Computed values

SbP (P-1), 2D sheet, 1 layer by r2SCAN → electronic density of states near the Fermi level (within about 0.2 eV) 0.115 states/eV per atom
Sn4Au5Cu, (110) slab, about 12 Å thick, with In for the outermost Sn by PBEsol → electronic density of states near the Fermi level (within about 0.2 eV) 0.398 states/eV per atom
AlFe2Si(110) surface (P4/mmm), 3.9 Å film by r2SCAN → electronic density of states near the Fermi level (within about 0.2 eV) 0.636 states/eV per atom, maximum atom-resolved spin moment 2.551 Bohr magnetons
NiRh4(10-11) surface (R-3m), 9.2 Å film by WC → electronic density of states near the Fermi level (within about 0.2 eV) 1.663 states/eV per atom, spin polarization near E_F -10.03 %, maximum atom-resolved spin moment 0.597 Bohr magnetons
MgPdGa (I4mm) by r2SCAN → electronic density of states near the Fermi level (within about 0.2 eV) 0.270 states/eV per atom, average Fermi velocity 8.940 10⁵ m/s
HfZr2Rh3, (001) film, about 15 Å thick (on the ordered crystal's own axes), with Co for the outermost Rh by r2SCAN → electronic density of states near the Fermi level (within about 0.2 eV) 0.503 states/eV per atom
Al3AgY3Ge2 (P-62m) by HSE06 → electronic density of states near the Fermi level (within about 0.2 eV) 0.353 states/eV per atom
ZrHf2Mg(110) surface (P4mm), 4.4 Å film by r2SCAN+SOC → electronic density of states near the Fermi level (within about 0.2 eV) 1.078 states/eV per atom
Co3Mn(100) surface (I4/mmm), 8.6 Å film by HSE06 → electronic density of states near the Fermi level (within about 0.2 eV) 0.253 states/eV per atom, spin polarization near E_F 6.87 %, maximum atom-resolved spin moment 4.098 Bohr magnetons
FeTi4(100) surface (I4/m), 10.6 Å film by r2SCAN+rVV10 → electronic density of states near the Fermi level (within about 0.2 eV) 1.166 states/eV per atom
NiPt3Fe4 (P4/mmm) by PBEsol → electronic density of states near the Fermi level (within about 0.2 eV) 0.699 states/eV per atom, spin polarization near E_F -43.32 %, G_Hill 108.8 GPa, VRH Young's modulus 281.3 GPa, elastic constant C11 431.8 GPa, elastic constant C12 81.52 GPa
RuLa(11-20) surface (P63/mmc), 9.7 Å film by r2SCAN (remark: doubtful) → electronic density of states near the Fermi level (within about 0.2 eV) 0.614 states/eV per atom